Calculated properties

compound & space group & case & theory & mean atomic volume [Å^3/atom] \\
\hline
Al4SbAs2P & P-42m & - & PET-OMat-S (machine-learned potential) & 24 \\
Ga5AlN6 & P31m & -2% uniaxial strain along [11-20] & GFN1-xTB (tight binding) & 13 \\